{"compound": "Cu2MgGeTe4", "space_group": "I-42m", "method": "r2SCAN+rVV10", "shear modulus G [GPa]": 21, "modulus of elasticity in tension [GPa]": 56}
{"compound": "YBi(BO3)2", "space_group": "R-3", "system": "neutral O vacancy defect (VO), O-rich limit", "method": "r2SCAN", "formation energy [eV]": 5.66}
{"compound": "sulphur trioxide", "space_group": "P2_1/c", "method": "r2SCAN+rVV10", "computed E_g^dir [eV]": 6.21}
{"compound": "Cu2Nb7TcO20F", "space_group": "Cm", "method": "r2SCAN", "formation energy from the elements [eV per atom]": -2.50}
{"compound": "Au8WTcSb6F48", "space_group": "P-1", "method": "r2SCAN+rVV10", "remark": "the magnetic order is undecided", "largest site-resolved magnetic moment [Bohr magnetons]": 1.69, "magnetisation μ_0M [T]": 0.04, "energy by which FM order is favored over the best competing order [meV per magnetic atom]": 0.0}
{"compound": "Ta2S", "space_group": "P4/nmm", "method": "r2SCAN+rVV10", "ρ_calc [g/cm3]": 12.90, "energy relative to competing phases [meV/atom]": 50, "E_coh [eV per atom]": 7.28, "Fermi-level density of states [per eV per atom]": 0.61}
{"compound": "AuAlTe2", "space_group": "Ibam", "method": "r2SCAN+rVV10", "average volume per atom [Å³/atom]": 29.4}
{"compound": "GaNb5O12", "space_group": "P-1", "method": "r2SCAN", "incompressibility [GPa]": 230}
{"compound": "La6TaN8", "space_group": "Fm-3m", "system": "(100) surface", "method": "r2SCAN", "surface energy [J/m^2]": 0.62}
{"compound": "NaSc(CO3)2", "space_group": "R-3", "method": "HSE06", "computed electronic band gap [eV]": 5.97}
{"compound": "Hf2TaC2Te", "space_group": "P6_3/mmc", "method": "r2SCAN", "formation energy from the elements [eV per atom]": -0.80}
{"compound": "NaMgB13C", "space_group": "Ima2", "method": "DD-r2SCANH", "energy by which the lowest direct gap exceeds the band gap with the DD-r2SCANH functional [eV]": 0.19}
{"compound": "ZnSc2GeS6", "space_group": "P2_1/c", "method": "r2SCAN", "ρ_calc [g/cm3]": 3.03, "energy relative to competing phases [meV/atom]": 38, "E_coh [eV per atom]": 4.49}
{"compound": "Ga2Ti2O7", "space_group": "C2/c", "method": "r2SCAN", "formation energy from the elements [eV per atom]": -2.69}
{"compound": "cadmium pyroniobate", "space_group": "I-42d", "system": "(101)-oriented surface", "method": "r2SCAN", "remark": "may be polar", "surface energy [J/m^2]": 1.11}
{"compound": "ScTiCo2Si2", "space_group": "P2_1/m", "method": "r2SCAN", "computed electronic band gap [eV]": 0.00}